Computed values

We ran r²SCAN+rVV10 shifted to the HSE06 gap on Sr3O2Cl2 in C2/m and found that its E_onset (direct absorption, α = 1/μm) is 4.78 eV, its calculated absorption edge offset above Eg is 0.47 eV, its E_onset (direct absorption, α = 10/μm) is 5.72 eV, its direct absorption coefficient at 589 nm is 0.00 per μm and its theoretical maximum power conversion efficiency of a 0.5 μm thick solar cell from direct absorption is 0.0 %.
We ran r²SCAN+U+rVV10 shifted to the HSE06 gap on RbNiCrCl6 in #149 and found that its E_onset (direct absorption, α = 1/μm) is 4.17 eV, its calculated absorption edge offset above Eg is 0.18 eV, its E_onset (direct absorption, α = 10/μm) is 4.26 eV, its direct absorption coefficient at 589 nm is 0.00 per μm and its theoretical maximum power conversion efficiency of a 0.5 μm thick solar cell from direct absorption is 0.0 %.
When C12H18MoN6O3 in #148 is calculated with r²SCAN+rVV10 shifted to the HSE06 gap, the E_onset (direct absorption, α = 1/μm) is 4.95 eV, the calculated absorption edge offset above Eg is 0.04 eV, the E_onset (direct absorption, α = 10/μm) is 5.38 eV, the direct absorption coefficient at 589 nm is 0.00 per μm and the theoretical maximum power conversion efficiency of a 0.5 μm thick solar cell from direct absorption is 0.0 %.
We ran r²SCAN shifted to the HSE06 gap on CsK2Mg3H9 in R-3m and found that its E_onset (direct absorption, α = 1/μm) is 4.70 eV, its calculated absorption edge offset above Eg is 1.02 eV, its E_onset (direct absorption, α = 10/μm) is 5.49 eV, its direct absorption coefficient at 589 nm is 0.00 per μm and its theoretical maximum power conversion efficiency of a 0.5 μm thick solar cell from direct absorption is 0.0 %.
When C7H3NO4Zn in #33 is calculated with r²SCAN+rVV10 shifted to the HSE06 gap, the E_onset (direct absorption, α = 1/μm) is 4.64 eV, the calculated absorption edge offset above Eg is 0.00 eV, the E_onset (direct absorption, α = 10/μm) is 5.00 eV, the direct absorption coefficient at 589 nm is 0.00 per μm and the theoretical maximum power conversion efficiency of a 0.5 μm thick solar cell from direct absorption is 0.0 %.
We ran r²SCAN+rVV10 shifted to the HSE06 gap on C4H8Cl4O2Te in Cmcm and found that its E_onset (direct absorption, α = 1/μm) is 3.77 eV, its calculated absorption edge offset above Eg is 0.11 eV, its E_onset (direct absorption, α = 10/μm) is 4.13 eV, its direct absorption coefficient at 589 nm is 0.00 per μm and its theoretical maximum power conversion efficiency of a 0.5 μm thick solar cell from direct absorption is 0.3 %.
When Tm6SeO12 in #148 is calculated with r²SCAN shifted to the HSE06 gap (remark: 4f levels left out), the E_onset (direct absorption, α = 1/μm) is 4.00 eV, the calculated absorption edge offset above Eg is 0.15 eV, the E_onset (direct absorption, α = 10/μm) is 5.66 eV, the direct absorption coefficient at 589 nm is 0.00 per μm and the theoretical maximum power conversion efficiency of a 0.5 μm thick solar cell from direct absorption is 0.0 %.
When AlPaGeO6 in #163 is calculated with r²SCAN shifted to the HSE06 gap, the E_onset (direct absorption, α = 1/μm) is 4.75 eV, the calculated absorption edge offset above Eg is 0.18 eV, the E_onset (direct absorption, α = 10/μm) is 5.42 eV, the direct absorption coefficient at 589 nm is 0.00 per μm and the theoretical maximum power conversion efficiency of a 0.5 μm thick solar cell from direct absorption is 0.0 %.
We ran r²SCAN shifted to the HSE06 gap on RbNaNpF6 in #163 and found that its E_onset (direct absorption, α = 1/μm) is 7.76 eV, its calculated absorption edge offset above Eg is 3.54 eV, its E_onset (direct absorption, α = 10/μm) is 8.07 eV, its direct absorption coefficient at 589 nm is 0.00 per μm and its theoretical maximum power conversion efficiency of a 0.5 μm thick solar cell from direct absorption is 0.0 %.
When Lu2GeO5 in #15 is calculated with r²SCAN shifted to the HSE06 gap, the E_onset (direct absorption, α = 1/μm) is 5.82 eV, the calculated absorption edge offset above Eg is 0.27 eV, the E_onset (direct absorption, α = 10/μm) is 6.90 eV, the direct absorption coefficient at 589 nm is 0.00 per μm and the theoretical maximum power conversion efficiency of a 0.5 μm thick solar cell from direct absorption is 0.0 %.
When BiGeF5 in #1 is calculated with r²SCAN shifted to the HSE06 gap + spin-orbit coupling, the E_onset (direct absorption, α = 1/μm) is 4.42 eV, the calculated absorption edge offset above Eg is 0.17 eV, the E_onset (direct absorption, α = 10/μm) is 4.57 eV, the direct absorption coefficient at 589 nm is 0.00 per μm and the theoretical maximum power conversion efficiency of a 0.5 μm thick solar cell from direct absorption is 0.0 %.
We ran r²SCAN+rVV10 shifted to the HSE06 gap on NaCHN4·H2O in Pmma and found that its E_onset (direct absorption, α = 1/μm) is 6.63 eV, its calculated absorption edge offset above Eg is 0.55 eV, its E_onset (direct absorption, α = 10/μm) is 7.00 eV, its direct absorption coefficient at 589 nm is 0.00 per μm and its theoretical maximum power conversion efficiency of a 0.5 μm thick solar cell from direct absorption is 0.0 %.
When K3La2SmS6 in C2/m is calculated with r²SCAN+rVV10 shifted to the HSE06 gap (remark: 4f levels left out), the E_onset (direct absorption, α = 1/μm) is 3.71 eV, the calculated absorption edge offset above Eg is 0.33 eV, the E_onset (direct absorption, α = 10/μm) is 3.83 eV, the direct absorption coefficient at 589 nm is 0.00 per μm and the theoretical maximum power conversion efficiency of a 0.5 μm thick solar cell from direct absorption is 0.5 %.
When Cs2KBr3 in P-3m1 is calculated with r²SCAN+rVV10 shifted to the HSE06 gap, the E_onset (direct absorption, α = 1/μm) is 5.56 eV, the calculated absorption edge offset above Eg is 0.03 eV, the E_onset (direct absorption, α = 10/μm) is 6.21 eV, the direct absorption coefficient at 589 nm is 0.00 per μm and the theoretical maximum power conversion efficiency of a 0.5 μm thick solar cell from direct absorption is 0.0 %.
We ran r²SCAN shifted to the HSE06 gap on Sr3ZnO4 in #65 and found that its E_onset (direct absorption, α = 1/μm) is 3.78 eV, its calculated absorption edge offset above Eg is 0.27 eV, its E_onset (direct absorption, α = 10/μm) is 4.71 eV, its direct absorption coefficient at 589 nm is 0.00 per μm and its theoretical maximum power conversion efficiency of a 0.5 μm thick solar cell from direct absorption is 0.6 %.
When TlGaMo2O8 in #164 is calculated with r²SCAN shifted to the HSE06 gap, the E_onset (direct absorption, α = 1/μm) is 5.35 eV, the calculated absorption edge offset above Eg is 0.08 eV, the E_onset (direct absorption, α = 10/μm) is 5.43 eV, the direct absorption coefficient at 589 nm is 0.00 per μm and the theoretical maximum power conversion efficiency of a 0.5 μm thick solar cell from direct absorption is 0.0 %.